Calculated properties

| Formula | Symmetry | Case | Theory | Remark | Result |
|---|---|---|---|---|---|
| α-germanium | - | nearest-neighbor Sn_{Ge}–N_{Ge} pair, net spin 0 μB at charge +1 and 1 μB at charge 0 | HISS | such values missed their lab check | emission width at 0 K (electron capture at charge +1) 0.06 eV; emission width at 0 K (hole capture at charge 0) 0.06 eV |
| O_i in a-In-Zn-O (In:Zn = 1:1) | - | at a site where it rests at charge 0 as a peroxide ion, with O bonded to Zn at 1.99 Å, In at 2.13 Å, Zn at 2.46 Å, and O bonded to Zn at 1.94 Å, In at 2.42 Å, Fermi level at the conduction band minimum, against ½O2 | HSE06 (relaxed in HSE06) | a learned potential made the glass; not checked against measurements, and a related check on crystals missed; one site in one model; a lower form of another sort isn't counted | formation energy (charge -1) 0.44 eV |
| bare GaAs(110) surface | - | reaction Ga(C2H5)3(g) → Ga(C2H5)2* + C2H5* (dissociative adsorption; Ga(C2H5)2 goes to the As atom and C2H5 to the Ga atom) at two top atoms that face each other across a trough (bare Ga and bare As), 1.35 nm² cell | rev-vdW-DF2//r2SCAN+rVV10 | r2SCAN+rVV10 missed its lab check on barriers | activation barrier (from the adsorbed state) 0.04 eV; transition-state energy (relative to the separated reactants) -1.02 eV; reverse barrier 0.18 eV; overall barrier (largest rise from any state to a later one) 0.04 eV |
| rutile SnO2 | P42/mnm | Ti on Sn's site, net spin 1 μB at charge +1 and 0 μB at charge 0 | DD-r2SCAN | such barriers missed their lab check, and real ones can be far lower | classical capture barrier from the configuration-coordinate curves (electron capture at charge +1) 0.59 eV |
| wurtzite GaN | P63mc | Fe on Ga's site next to a vacancy of N, net spin 4 μB at charge +2 and 5 μB at charge +1 | HSE06 hybrid DFT | such barriers missed their lab check, and real ones can be far lower | Marcus capture barrier (electron capture at charge +2) 0.56 eV; classical capture barrier from the configuration-coordinate curves (hole capture at charge +1) 0.01 eV; Marcus capture barrier (hole capture at charge +1) 0.02 eV |
| polar o-phase (Pca21) Hf0.5Zr0.5O2 (100) film with 6 layers of metal ions and vacuum on both sides | - | polar axis c, Hf and Zr in alternate planes, 1×2 cell, bare, doped with 1 La for Hf and 1 F for O per 51 Å² cell, dopants in the middle layers | r2SCAN+rVV10 | not checked against measurements | solution energy (taking up hexagonal La2O3 and HF and giving off monoclinic HfO2 and H2O) -0.250 eV per La |
| gaseous Al(iPr)2 | - | name: diisopropylaluminium | G0W0@ωB97X-D3(BJ)//ωB97X-D3(BJ) | not checked against measurements | binding energy of occupied level 1 (counted from the highest, with levels of like energy grouped) 7.1 eV; binding energy of occupied level 2 (counted from the highest, with levels of like energy grouped) 8.7 eV; binding energy of occupied level 3 (counted from the highest, with levels of like energy grouped) 9.1 eV; binding energy of occupied level 4 (counted from the highest, with levels of like energy grouped) 10.8 eV; binding energy of occupied level 5 (counted from the highest, with levels of like energy grouped) 11.4 eV; binding energy of occupied level 6 (counted from the highest, with levels of like energy grouped) 12.0 eV |
| α-cristobalite SiO2(101) with 4.9 single silanols per nm² | - | band of the O-H stretch of hydrogen-bonded OH bonded to Si (one mode per cell) at the reacting site after the step O-MoCl3(OH)* + H2O → O-MoCl2(OH)2* + HCl (earlier: MoCl5 binds at O-H and loses Cl as HCl, then H2O replaces the grafted group's Cl with OH, releasing HCl), 1.6 nm² cell | rev-vdW-DF2 | not checked against measurements; the product may have lower forms | infrared intensity (per cell, field normal to the surface) 170 km/mol |
| hafnon (hafnium orthosilicate) | - | Mn_{Hf} defect, charge +1, spin 2, about Cs symmetry, nucleus: Mn with 6 O at 1.89 to 2.10 Å, part of the defect and with the most spin | r2SCAN on HSE06 geometries | the ground state is unsure | net spin on the atom (in its Voronoi cell) 2.950 electrons |
| diamond(111) fully capped with H (one H per top C, 1.0 ML) | - | etch step F2(g) → 2 F (near the surface, with no covalent bond to it), with none of the surface's bonds parted, where those two aren't free atoms, but lie 2.0 Å apart as the molecule's anion (the first reaction of F2 near the C-C back bond of (*C)3CH), 0.88 nm² cell | HSE06-D3(BJ)//r2SCAN+rVV10 | its k-points omit Γ, so the gap may be too wide | calculated gap of the thin slab with its surface states (before the step) 3.75 eV; highest occupied level of the slab (before the step, relative to vacuum) -4.41 eV; lowest unoccupied level of the slab (before the step, relative to vacuum) -0.66 eV |
| Nb4N3 | I4/mmm, no. 139 | Re_{Nb} defect, the lowest of the inequivalent sites | r2SCAN meta-GGA | - | Bader charge of Re 0.49 e; magnetic moment of Re 0 μB; relaxation volume -2.7 Å³; shortest Re-N distance 2.11 Å |
| non-crystalline GeS2 | - | reaction S-S + HCl → S-Cl + H-S of one molecule with one S-S bond, at one 2.05 Å bond picked for a low transition state, with the attacked S bonded to 1 S and 1 Ge, and the leaving S to 1 S and 1 Ge at an angle of 100° to the bond | r2SCAN+rVV10 | not checked against measurements; a learned potential made the glass | energy of the molecule beside the bond before it reacts (relative to the free gas and the empty glass) -0.19 eV |
| AlH3(N(CH3)3) adsorbed on Mo(110) precovered with 2.3 acac per nm² | - | 1.75 nm² cell, acac: acetylacetonate | rev-vdW-DF2 | it may split as it lands; the layer has a lower arrangement that the search missed | shortest bond from adsorbate Al to surface Mo 2.59 Å; shortest bond from adsorbate H to surface Mo 1.83 Å; Al-N bond length within the adsorbate 2.05 Å; C-N bond length within the adsorbate 1.49 Å; longest Al-H bond length within the adsorbate 1.81 Å |
| Hf atom occupying an W site in amorphous W4N | - | mean over sites | r2SCAN meta-GGA | not checked against measurements; a learned potential made the glass; some hops don't start from their lowest state; sites were chosen for an easy hop of the host's atom | barrier to hop into a neighbouring W vacancy 0.20 eV |
| gas-phase dissociation Hf(NH2)2(NMe2)⁺ → Hf(NH2)2 + NMe2⁺ (rearranged) | - | - | ωB97M-V//ωB97X-D3(BJ) | not checked against measurements; the spin-orbit correction may lower a closed shell slightly too much | dissociation energy at 0 K 3.89 eV |
| non-crystalline In–Ga–Zn oxide with [In]:[Ga]:[Zn] = 5:1:6 | - | O atom (bonded to 1 In and 3 Zn; 3.38 Å from the defect) at an O vacancy (charge +2; the missing O was bonded to 1 In and 2 Zn; nearest metals In at 2.2 Å, Zn at 2.7 Å, Zn at 2.8 Å, Zn at 2.8 Å and Zn at 3.0 Å) | r2SCAN meta-GGA | not checked against measurements; a learned potential made the glass; includes a lasting rearrangement of the glass; without the cell's charged background, about 0.2 eV higher per unit of positive charge; with the core hole its sign may differ | initial-state O 1s binding-energy shift (relative to its element's mean in the defect-free film) -0.28 eV; initial-state O 1s binding-energy shift (relative to the same atom without the defect) -0.06 eV |
| sapphire (aluminium oxide) | - | nearest-neighbor Ga_{Al}–C_{Al} pair, charge +3, spin 1, about C1 symmetry, nucleus: O with 3 Al at 1.84 to 2.03 Å, 2.81 Å from the atom with the most spin | DD-PBE0 on HSE06 geometries | - | isotropic ¹⁷O hyperfine coupling a -28.5 MHz; axial ¹⁷O hyperfine coupling b (A∥ = a + 2b) -59.4 MHz; quadrupole coupling eQVzz/h of ¹⁷O -12.4 MHz; net spin on the atom (in its Voronoi cell) 0.759 electrons |
| monoclinic (P21/c) Hf0.5Zr0.5O2 with Ce on 12.5% of the cation sites | - | clamped to the polar phase's (111) plane at +2% biaxial strain, in its own lowest orientation, one quasi-random Hf14Zr14Ce4O64 cell | HSE06 on r2SCAN+rVV10 geometries | not checked against measurements | highest filled level relative to the polar Pca21 film's (aligned at the anions) -0.16 eV; lowest empty level relative to the polar Pca21 film's (aligned at the anions) 0.21 eV |
| Sn-substituted BP (F-43m, B-site dopant fraction 6.25%, dopant concentration 2.7×10²¹ cm⁻³) | - | periodic array of neutral dopants, at the undoped r2SCAN lattice | r2SCAN meta-GGA | the same calculation in HSE06 missed its lab check | change from spin-orbit coupling in the optical effective mass (undoped host with as many electrons in rigid bands) 0.0 % |
| cerium-doped ZrO2 in the polar Pca2_1 phase, Ce on 6.25% of cation sites | - | (001) film at +2% biaxial strain, one quasi-random Zr30Ce2O64 cell, uniform polarization reversal with oxygen crossing the cation planes, through Pbcm | HSE06 on r2SCAN+rVV10 geometries | not checked against measurements | switching barrier 181.2 meV per formula unit |
| 2×1-reconstructed Si0.5Ge0.5(100) surface, one F per dimer atom | - | etch step (*Ge)GeF3 + HF(g) → *GeH + GeF4(g) (HF breaking the last Ge-Ge back bond; once the site has reacted with 2 F2), 1.22 nm² cell | transition-state theory on r2SCAN+rVV10 | this method missed its lab check on barriers; one random arrangement of the alloy | log10 of the rate of crossing the barrier in s⁻¹ (from the gas at 1 Torr, per free site, 25 °C) -20.7; log10 of the rate of crossing the barrier in s⁻¹ (from the gas at 1 Torr, per free site, 250 °C) -10.8; log10 of the rate of crossing the barrier in s⁻¹ (from the gas at 1 Torr, per free site, 600 °C) -5.5; log10 of the rate constant of crossing the barrier in s⁻¹ (from the adsorbed state, 25 °C) -18.5; log10 of the rate constant of crossing the barrier in s⁻¹ (from the adsorbed state, 250 °C) -5.4; log10 of the rate constant of crossing the barrier in s⁻¹ (from the adsorbed state, 600 °C) 1.6 |
| C2H5 adsorbed on Ru(0001) precovered with 1.9 chd per nm² | - | 1.59 nm² cell, chd: 1,3-cyclohexadiene | rev-vdW-DF2 | this method missed its lab check on clean surfaces; the clean surface's cell may differ in width | change in adsorption energy from the clean surface (positive if weaker) 0.19 eV |
| β-Si3N4(10-10) with surface densities of 4.5 nm⁻² for NH2 and 4.5 nm⁻² for NH | - | band of the N-H stretch of NH bonded to two Si (2 modes per cell) at the reacting site after the step N-H* + Hf(NMe2)4 → N-Hf(NMe2)3* + HNMe2, 1.3 nm² cell | rev-vdW-DF2 | the product may have lower forms | mean length of the stretching bonds 1.021 Å |
| cobalt thermal ALD on Co(0001), precursor CoH(PF3)4, second reactant O2, third reactant CH3OH | - | doses: 10 Pa for 2 s then 100 Pa for 10 s then 100 Pa for 10 s, with 5 s purges | a mean-field microkinetic model on rev-vdW-DF2 (worse than guessing on published processes) | this model missed its lab check; may miss an oxide, with no Hubbard U; no growth of Co, with solid Co3O4 favoured; that may be false, as this functional puts deposition too far uphill | net Co growth per cycle (100 °C) 0.097 atoms/nm² |